Computed values

[mBEEF] HgS2Zn(11-20) surface [R3m, no. 160], 4.0 Å thick layer: CBM depth below vacuum = 4.05 eV
[rMS-RPBEl] HfS2Se2Ti [Pm, no. 6], 2D sheet, 2 ML: CBM depth below vacuum = 5.35 eV
[HSE06 hybrid DFT] La2O6ScY(010) surface [P2_1/c, no. 14], 11.8 Å thick layer: CBM depth below vacuum = 1.70 eV
[r2SCAN meta-GGA] HfS8Ti2Zr [C2/m, no. 12], 2D sheet, thickness 1 layer: CBM depth below vacuum = 5.67 eV
[vdW-DF3-opt2] Cu2S4Tl2Zr(010) surface [C2/m, no. 12], 7.4 Å thick layer: CBM depth below vacuum = 3.82 eV
[DFT (PBEsol)] Li2O3Sn(100) surface [Cmc2_1, no. 36], 10.1 Å thick layer: CBM depth below vacuum = 3.87 eV
[DFT (PBEsol)] Pb2SeTe(101) surface [I4_1/amd, no. 141], 11.2 Å thick layer: CBM depth below vacuum = 3.81 eV
[HSE06 hybrid DFT] La4O2Sn3Sr2(101) surface [I4/mmm, no. 139], 9.7 Å thick layer: CBM depth below vacuum = 2.30 eV
[r2SCAN meta-GGA] La2LuO6Sc(11-20) surface [P3m1, no. 156], 3.7 Å thick layer: CBM depth below vacuum = 0.94 eV
[DFT (PBEsol)] BaH2TeO2F4 [Pmn21], (100) surface, 8.2 Å film: CBM depth below vacuum = 2.28 eV
[DFT (PBEsol)] Br4Cl2PdRb2(101) surface [I4/mmm, no. 139], 11.8 Å thick layer: CBM depth below vacuum = 5.42 eV
[DFT (PBEsol)] NaPSe3 [P-1], (100) surface, 11.8 Å film: CBM depth below vacuum = 4.26 eV
[SCAN] GaNaO2(110) surface [I-42d, no. 122], 7.3 Å thick layer: CBM depth below vacuum = 3.08 eV
[TASK] Br6PoRb2(111) surface [Fm-3m, no. 225], 18.7 Å thick layer: CBM depth below vacuum = 3.14 eV
[PBEsol+D3(BJ)] Rb2SnSrTe4(001) surface [I-42m, no. 121], 8.0 Å thick layer: CBM depth below vacuum = 4.11 eV
[DFT (PBEsol)] CdO, (101) film, about 10 Å thick, with Hg for the outermost Cd: CBM depth below vacuum = 5.00 eV
[HSE06 hybrid DFT] IrSbTe(001) surface [P2_13, no. 198], 6.4 Å thick layer: CBM depth below vacuum = 4.28 eV
[HSE06 hybrid DFT] Ag2CdGeSeTe3 [Cm], (010) surface, 4.4 Å film: CBM depth below vacuum = 3.67 eV
[revTPSS] Pb2SSnTe2(11-20) surface [P-3m1, no. 164], 8.8 Å thick layer: CBM depth below vacuum = 3.60 eV
[HSE06 hybrid DFT] Br2Li4NNa(11-20) surface [R-3m, no. 166], 9.5 Å thick layer: CBM depth below vacuum = 1.85 eV
[r2SCAN meta-GGA] Cs2F6NaTi(110) surface [Fm-3m, no. 225], 12.3 Å thick layer: CBM depth below vacuum = 2.20 eV
[r²SCAN+D3(BJ)] SrI2 [R-3m], sheet, 3 layers: CBM depth below vacuum = 2.61 eV
[r2SCAN meta-GGA] YScN2 [C2/m], (010) surface, 9.9 Å film: CBM depth below vacuum = 2.20 eV
[r2SCAN meta-GGA] AuBa2N2(010) surface [C2/c, no. 15], 4.3 Å thick layer: CBM depth below vacuum = 1.59 eV
[DFT (PBEsol)] trirutile O6Ta2Zn(100) surface, 9.5 Å thick layer: CBM depth below vacuum = 4.54 eV
[r2SCAN meta-GGA] CsAlSe2 [Ama2], (110) surface, 13.8 Å film: CBM depth below vacuum = 2.31 eV
[r2SCAN meta-GGA] Br2Co [P-3m1, no. 164], 2D sheet, 2 ML: CBM depth below vacuum = 5.14 eV
[BEEF-vdW] CaAg2GeS4 [I222], (100) surface, 13.5 Å film: CBM depth below vacuum = 4.78 eV
[r2SCAN meta-GGA] BeHg5Te6(010) surface [Cm, no. 8], 13.5 Å thick layer: CBM depth below vacuum = 4.28 eV
[DFT (PBEsol)] Ag2GeS2Te(010) surface [Imm2, no. 44], 17.8 Å thick layer: CBM depth below vacuum = 4.81 eV
[DFT (PBEsol)] BaBiHgNa(110) surface [F-43m, no. 216], 11.3 Å thick layer: CBM depth below vacuum = 2.55 eV
[r2SCAN meta-GGA] BaF6V(11-20) surface [R-3m, no. 166], 11.1 Å thick layer: CBM depth below vacuum = 5.88 eV